Computed values

compound  system  functional  remark  result
Mo(PF3)6 adsorbed on Si-terminated hexagonal MoSi2(10-11)  -  rev-vdW-DF2  -  r_max(Mo–P), adsorbate-internal bonds 2.38 Å; r_max(F–P), adsorbate-internal bonds 1.58 Å
wurtzite Al₀.₇₅Sc₀.₂₅N alloyed with Zn and Si at 2.08% and 2.08% of the cation sites, respectively  cell and ions relaxed to zero stress, single Al₃₄Sc₁₂SiZnN₄₈ SQS cell  DFT-r2SCAN  the same calculation in r2SCAN+rVV10 missed its lab check  piezoelectric coupling coefficient kt^2 13.6 %
InGaZnO4 (R3m) with Ti on 25% of the Ga sites (3.1×10²¹ cm⁻³)  crystal with Ga and Zn in separate layers, periodic array of neutral dopants, at the undoped r2SCAN lattice, no spin-orbit coupling  DFT-r2SCAN  not checked against measurements; dopant states pin the Fermi level, so the carrier count is an estimate  mean energy of the lowest majority-spin Ti d level in the conduction band (above the valence band edge) 3.48 eV; bottom of the lowest majority-spin Ti d level in the conduction band (above the valence band edge) 3.32 eV; top of the lowest majority-spin Ti d level in the conduction band (above the valence band edge) 3.50 eV; occupancy of the lowest majority-spin Ti d level in the conduction band 43 %; share on Ti of the lowest majority-spin Ti d level in the conduction band 77 %
isolated system of one neutral vanadium atom and one neutral antimony atom  lowest-energy spin-unrestricted solution found  scalar-relativistic LDA  unlike r2SCAN's  Nα − Nβ at R = 1.2 Å 2; Nα − Nβ at R = 1.3 Å 2; Nα − Nβ at R = 1.4 Å 2